First-principles data

Q: What does r2SCAN+rVV10, averaged at 300 K give for YH2Br (R-3m)?
A: The direction-averaged hole mass is 0.29 m_0.

Q: What does a calculation of effective masses (r2SCAN on HSE06+D3's structure, without spin-orbit coupling) give for ScSeBr (P2_1/m)?
A: The direction-averaged hole mass is 1.14 m_0, the electron density-of-states effective mass is 4.05 m_0, the effective electron mass mn* in the direction of lowest mass is 1.00 m_0, the heaviest principal electron mass is 21.69 m_0, the splitting between the lowest and next conduction bands at the conduction band minimum is 0.14 eV and the density of states effective mass of holes mdh is 2.39 m_0.

Task: estimate the a calculation of effective masses (r2SCAN on HSE06's structure, without spin-orbit coupling) result for LiCdO (R-3m).
Answer: direction-averaged hole mass 0.46 m_0, electron density-of-states effective mass 0.82 m_0, effective electron mass mn* in the direction of lowest mass 0.15 m_0, heaviest principal electron mass 1.03 m_0, splitting between the lowest and next conduction bands at the conduction band minimum 2.46 eV and density of states effective mass of holes mdh 2.05 m_0

Task: estimate the a calculation of effective masses (r2SCAN on HSE06's structure, without spin-orbit coupling) result for strontium gallate (SrGa2O4) (P6_322).
Answer: direction-averaged hole mass 4.27 m_0, electron density-of-states effective mass 0.38 m_0, effective electron mass mn* in the direction of lowest mass 0.36 m_0, heaviest principal electron mass 0.46 m_0, splitting between the lowest and next conduction bands at the conduction band minimum 2.16 eV and density of states effective mass of holes mdh 9.97 m_0